DFT results

compound; space group; system; method; remark; result
hydroxylated monoclinic HfO2(-111), with 2.3 terminal OH and 2.3 bridging OH per nm²; -; band of the umbrella of CH3 bonded to C (one mode per cell) at the reacting site after the step O-H* + ZnEt2 → O-ZnEt* + C2H6, 1.3 nm² cell; DFT (PBEsol); "not checked against measurements; the product may have lower forms"; IIR per cell (E ⊥ surface) 0.5 km/mol
TiN(001)–amorphous Ta2O5–TiN(001) junction with O added at an areal density of 5.2 nm⁻²; -; "O atom (bonded to 2 Ta at 1.88 to 1.97 Å with an angle of 138°; 2.5 Å from the defect's centre; 4.1 Å into the amorphous Ta2O5 from the electrode's outer plane) at interstitial O (1.8 Å into the amorphous Ta2O5 from the electrode's outer plane) in a stack"; PBEsol ΔSCF on r2SCAN geometries; "atoms' shifts narrowly missed their lab check; one small model of the interface; includes a wider rearrangement of the stack; the shift's zero is unsure by a few tenths of an eV"; "ΔEB(O 1s) relative to the mean EB 3 to 5.5 Å from the metal in amorphous Ta2O5 without the defect -0.22 eV; initial-state contribution to the O 1s core-level shift relative to the average line 3 to 5.5 Å from the metal in defect-free amorphous Ta2O5 -0.07 eV; final-state contribution to the O 1s core-level shift relative to the average line 3 to 5.5 Å from the metal in defect-free amorphous Ta2O5 -0.15 eV"
Si-Cl bond cleavage in Si(SiH3)3-Cl (cluster model of halogen-etched Si) by aqueous OH⁻; -; microsolvated by 6 additional H2O, c(etchant) = 1 mol/L, direct path without an adduct; ωB97M-V/SMD//B3LYP-D4; "this method missed its lab check; no saddle was found, so a constrained structure stands in for it"; ΔGTS vs. isolated reactants (Si–O formation + Si–Cl scission + H transfer, T = 25 °C) 28.5 kJ mol⁻¹
cubic gallium(III) antimonide; F-43m, No. 216; interstitial hydrogen at the 90° Shockley partial with an antimony core, Burgers vector 1/6⟨112⟩, line along ⟨110⟩, glide plane (111), core structure: glide set, with the double-period reconstruction, one defect per 17.3 Å of line; r2SCAN meta-GGA; not checked against measurements; ε(+1/-1) − E_VBM in the bulk 0.31 eV
bulk MnCl2; R-3m; etch reaction MnCl2(s) + 2 CH3CN(g) → MnCl2(CH3CN)2(g); RPBE//r2SCAN+rVV10; only r2SCAN+rVV10 has a lab check's verdict; overall reaction energy per atom removed -0.16 eV
zinc monoxide; -; Mg-Cu pair (Mg(Zn)–Cu(Zn)), defect charge 0, electron spin 1/2, point symmetry ~C1; r2SCAN on HSE06 geometries; -; "net spin magnetization summed over all Cu sites 0.70 electrons; net spin magnetization summed over all Mg sites 0.00 electrons; net spin magnetization summed over all O sites 0.28 electrons; net spin magnetization summed over all Zn sites 0.03 electrons"
Mg_Ni substitutional defect at the (011) twin boundary of MnP-type NiSi; -; 1.51 solute atoms/nm²; DFT (PBEsol); not checked against measurements; segregation energy from the same sort of site in bulk NiSi (negative if bound) at the most stable site -0.79 eV
hydroxylated bixbyite In2O3(111) surface with a bridging OH density of 3.4 nm⁻²; -; reaction O-H* + GaCl3 → O-GaCl2* + HCl (first ligand exchange), 1.78 nm² surface cell; r2SCAN+rVV10; other bonds change too; zero-point vibrational energy (ZPVE) correction to the reaction energy between separated reactants and separated products -0.07 eV
non-crystalline Al2SiO5; -; reaction Al-O + H2 → Al-H + H-O of one molecule with one Al-O bond, attack at Al 4-fold coordinated by O, leaving O 2-fold coordinated by Al with a 126° bond angle, one 1.7 Å bond chosen for low TS and product energies; r2SCAN+rVV10; a learned potential made the glass; zero-point contribution to the precursor-state energy (referenced to the gas-phase molecule and pristine glass) 0.13 eV
magnesium monoxide; -; Ag at the Mg position, total magnetic moment 1 μB for q = +2 and 2 μB for q = +1; DD-r2SCAN; -; "charge-state transition level (+1/+2) referenced to the VBM 1.03 eV; charge-state transition level (+1/+2) under the CBM 7.60 eV"
homogeneous gas-phase step Sb(N(CH3)2)3 + NH2 ⟶ NH3 + Sb(CH3NCH2)(N(CH3)2)2; -; -; ωB97X-D3(BJ); -; "activation entropy at 298 K and 1 bar relative to the separated reactants on the doublet surface -134.7 J/(mol K); zero-point vibrational energy contribution to the enthalpy of activation from separated reactants along the doublet path -0.5 kJ mol⁻¹"
Zn4SeS3; P-43m; Ga on Zn's site, an ordered alloy; r2SCAN meta-GGA; this charge state isn't settled; "dNN(Ga–S) at q = +1 2.30 Å; Δr(Ga) from the lattice site, q = +1 0.03 Å; dNN(Ga–S) at q = 0 2.48 Å; Δr(Ga) from the lattice site, q = 0 0.19 Å"
reaction [Ba(C4H4O6)(H2O)6](aq) ⇌ [Ba(C4H4O6)(OH)(H2O)5]⁻(aq) + H⁺(aq); -; ligand, in any protonation state: L-tartrate; r2SCAN-D4/SMD//B3LYP-D4 with no outer waters and a literature proton hydration energy; "the same calculation in ωB97M-V/SMD missed its lab check; the method's mean absolute error on like measurements is 4.0 log units"; dissociation constant (pKa, 25 °C) 16.0
gas-phase reaction Ru(CH2CHCH2)2(cod) + SiH4 → Ru(CH2CHCH2)(SiH3)(cod) + CH3CHCH2; -; cod: 1,5-cyclooctadiene; PBE0-D3(BJ)//ωB97X-D3(BJ); "not checked against measurements; part of the path wasn't followed, so the barrier may be higher"; activation enthalpy ΔH‡ at 298 K for the singlet pathway from isolated reactants 62.4 kJ mol⁻¹
gas-phase dissociative electron attachment e⁻ + Hf(NHtBu)(OMe)3 → Hf(NHtBu)(OMe)2 + OCH3⁻; -; -; PBE0-D3(BJ)//ωB97X-D3(BJ); not checked against measurements; 0 K thermochemical threshold energy 3.54 eV
the first intermediate in the aqueous cleavage of the Si-N bond of SiF3-N(SiH3)2 (a cluster model of silicon nitride) by water; -; "4 further explicit waters, in pure water, associative path; at this point: adduct"; B3LYP-D4/C-PCM; -; "Si–N distance to the leaving group 1.735 Å; new Si–O bond length 1.730 Å; angle of the new bond relative to the bond to the leaving group 123 deg"